Computed values

Task: estimate the r²SCAN+rVV10 result for a single indium atom on the (111) face of platinum (remark: the program warned about an electronic state).
Answer: distance to the nearest Pt atom (at the easiest hop's saddle) 2.67 Å, height above the clean surface's outermost atom (at the easiest hop's saddle) 2.27 Å, Bader charge (at the easiest hop's saddle) 0.65 e and magnitude of its Hirshfeld spin moment (at the easiest hop's saddle) 0.00 μB

Q: What does r²SCAN+rVV10 give for a single W adatom on two layers of pseudomorphic Pt on Ru(0001) (remark: the added element's arrangement is assumed)?
A: The distance to the nearest Pt atom (at the easiest hop's saddle) is 2.32 Å, the height above the clean surface's outermost atom (at the easiest hop's saddle) is 1.70 Å, the Bader charge (at the easiest hop's saddle) is 1.07 e and the magnitude of its Hirshfeld spin moment (at the easiest hop's saddle) is 0.51 μB.